DFT results

grain-boundary diffusion of C along the Σ11 (113)[11̄0] symmetric tilt boundary of fcc Cu; DFT (PBEsol) (remark: the same calculation in r2SCAN missed its lab check); energy of the substitutional C above the most stable state of C there 1.14 eV; energy of the interstitial C above the most stable state of C there 0.00 eV
C diffusion along the coincidence interface of Cu(111) with Ru(0001), 13:12 interface supercell, azimuthal rotation 16.1°, misfit strain of -2.7% and -2.7% taken up by Ru; RPBE (remark: the same calculation in r2SCAN missed its lab check; an idealized interface; metastable, as the host can rebuild around the defect); energy of the substitutional C above the most stable state of C there 0.95 eV